Computed values

| crystal | system | theory | result |
|---|---|---|---|
| the fifth transition state in the aqueous oxidation of the Ge-Si bond of Ge(OH)2F-SiH3 (a cluster model of SiGe) by HO2⁻ | 3 further explicit waters, etchant at 1 mol/L, multistep oxidation; at this point: Si-O breaks and H transfer | ωB97M-V/SMD//B3LYP-D4 | IAO atomic charge at the Ge centre 0.86 e; leaving Si atom charge (IAO) 1.03 e |
| second transition state in the aqueous cleavage of the Ge-Ge bond of Ge(GeH3)(SiH3)(OH)-GeH3 (a cluster model of SiGe) by HF2⁻ | 3 further explicit waters, etchant at 1 mol/L, direct path with no adduct; at this point: Ge-F forms and 3 H transfers | ωB97M-V/SMD//B3LYP-D4 | IAO atomic charge at the Ge centre 0.95 e; leaving Ge atom charge (IAO) -0.42 e; Wiberg index of the developing Ge···F bond 0.20 |